At the PBEsol level, Ba₂VS₄ (I4/mmm) shows a transverse speed of sound in a polycrystal of 2.643 km/s and an elastic Debye temperature of 306.8 K.

At the r2SCAN level, CrW₅Os₂S₈ (P1) shows a transverse speed of sound in a polycrystal of 2.740 km/s and an elastic Debye temperature of 362.4 K.

According to PBEsol, Mg₂Ta₂O₇ (P1̄) has a transverse speed of sound in a polycrystal of 2.827 km/s and an elastic Debye temperature of 404.4 K.

At the SevenNet-0 (machine-learned potential) level, Y₂Mn₃FeGe₄ (C222) shows a transverse speed of sound in a polycrystal of 2.045 km/s and an elastic Debye temperature of 267.6 K.